First-principles data

We ran PBE+SOC on a sheet of Tl2O (+1.5% biaxial strain in its plane) and found that its VBM depth below vacuum is 4.5 eV.

When a sheet of MoS$_{2}$ is calculated with HSE06+SOC, the VBM depth below vacuum is 6.3 eV.

When a sheet of Sb2Te3 is calculated with DFT (LDA), the VBM depth below vacuum is 5.0 eV.

When a sheet of BiSb$_{5}$Se$_{2}$Te$_{7}$ is calculated with DFT-r2SCAN (remark: doubtful), the VBM depth below vacuum is 5.3 eV.

When a sheet of TiSSe (using the SnSSe cell parameters) is calculated with DFT-r2SCAN (remark: doubtful), the VBM depth below vacuum is 6.2 eV.

We ran DFT-PBE on a sheet of ordered Hf$_{0.5}$Zr$_{0.5}$SeTe (under an in-plane biaxial strain of +1.5%) and found that its VBM depth below vacuum is 4.9 eV.

We ran DFT-r2SCAN on a sheet of CuInP$_{2}$Se$_{6}$ (uniaxial strain ε$_{xx}$ = -1%, x ∥ shortest lattice vector) and found that its VBM depth below vacuum is 5.1 eV.

When a sheet of ordered Sn$_{0.5}$Si$_{0.5}$S$_{0.5}$Se$_{1.5}$ is calculated with DFT-HSE06 (remark: doubtful), the VBM depth below vacuum is 6.1 eV.

We ran DFT-PBE on a sheet of MoTe$_{2}$ and found that its VBM depth below vacuum is 4.8 eV.

We ran DFT-PBE on a sheet of MoO2 and found that its VBM depth below vacuum is 6.7 eV.

We ran HSE06@PBE on a sheet of Sn$_{3}$PbO$_{4}$ (uniaxially strained in-plane by +0.8%, normal to a shortest lattice vector) (remark: doubtful) and found that its VBM depth below vacuum is 6.1 eV.

When a sheet of ordered WS$_{0.5}$Se$_{1.5}$ is calculated with HSE06@PBE (remark: doubtful), the VBM depth below vacuum is 5.5 eV.

When a sheet of GeSb$_{2}$Te$_{4}$ is calculated with DFT (LDA) (remark: doubtful), the VBM depth below vacuum is 5.3 eV.

We ran DFT-PBEsol on a sheet of BiSbS$_{3}$ (remark: doubtful) and found that its VBM depth below vacuum is 6.1 eV.

We ran DFT-PBE on a sheet of Sn$_{3}$S$_{4}$Se$_{2}$ (under an in-plane biaxial strain of +1.5%) (remark: doubtful) and found that its VBM depth below vacuum is 6.2 eV.

When a sheet of CdCl2 (+2% biaxial strain in its plane) is calculated with vdW-DF2, the VBM depth below vacuum is 8.5 eV.